DFT results

Calculations on P4/nmm LaOF(001) on Fm-3m Rh(100) with r²SCAN+rVV10 (remark: an idealized interface; this method failed its lab check) yield an inverse interface capacitance 1/C_i (ions frozen) of -0.9 m²/F and a frozen-ion interfacial contribution to the equivalent oxide thickness of -0.3 Å.